{"formula": "pyrite-type osmium diselenide", "case": "r²SCAN-relaxed geometry", "xc": "RPA", "atomization energy per atom [eV per atom]": 4.76, "measured": "cohesive energy = 4.42 eV per atom (heats of formation)"}
{"formula": "beta-dibarium titanate", "xc": "r2SCAN meta-GGA", "atomization energy per atom [eV per atom]": 6.15}
{"formula": "rhombohedral tetraboron carbide", "sg": "R3̄m, #166", "xc": "r2SCAN meta-GGA", "atomization energy per atom [eV per atom]": 6.52, "measured": "cohesive energy = 3020 kJ/mol"}
{"formula": "B2 LuIr", "sg": "Pm3̄m, #221", "xc": "r2SCAN meta-GGA", "atomization energy per atom [eV per atom]": 6.69}
{"formula": "intermetallic GdPdBi", "sg": "F4̄3m, #216", "xc": "r2SCAN meta-GGA", "atomization energy per atom [eV per atom]": 4.48}
{"formula": "Cu2Sb-type dimanganese antimonide", "xc": "r2SCAN+rVV10", "atomization energy per atom [eV per atom]": 3.42}
{"formula": "sursassite (Mn₂Al₃Si₃O₁₁(OH)₃)", "xc": "r2SCAN meta-GGA", "atomization energy per atom [eV per atom]": 5.73}
{"formula": "LuCd₄O(BO₃)₃", "sg": "Cm, #8", "xc": "r2SCAN meta-GGA", "atomization energy per atom [eV per atom]": 5.33}
{"formula": "cotunnite-type calcium dihydride", "sg": "Pnma, #62", "case": "r²SCAN-relaxed geometry", "xc": "diffusion Monte Carlo", "atomization energy per atom [eV per atom]": 2.80, "measured": "cohesive energy = 2.75 eV per atom"}
{"formula": "lutetium nickel carbide (LuNiC₂)", "sg": "Amm2, #38", "xc": "r2SCAN+rVV10", "atomization energy per atom [eV per atom]": 6.67}
{"formula": "KOH (caustic potash)", "sg": "P2₁/c, #14", "xc": "r2SCAN meta-GGA", "atomization energy per atom [eV per atom]": 3.44, "measured": "KOH (P21/m): cohesive energy = 980.82 kJ/mol (enthalpy of atomisation at 298.15 K)"}
{"formula": "MnGeO3", "sg": "Pbca", "xc": "r2SCAN meta-GGA", "atomization energy per atom [eV per atom]": 4.98}